DFT results

r2SCAN ΔSCF on r2SCAN+rVV10 geometries predicts that a C atom (in C6H18N3Ta; bonded to 3 H and N; one of 6 alike) of the adsorbed product of the step O-Ta(NMe2)4* + H → O-Ta(NMe2)3* + HNMe2 (earlier: Ta(NMe2)5 binds at O-H and loses NMe2 as HNMe2) on (101) surface of α-cristobalite SiO2 with a single-silanol density of 4.9 nm⁻² (surface concentration Γ = 0.61 nm⁻²) (remark: its lab check passed, but had no case like this; the product may have lower forms) has an EB(C 1s) (adsorbate-free surface E_vac = 0, calibrated to one experimental line) of 291.07 eV.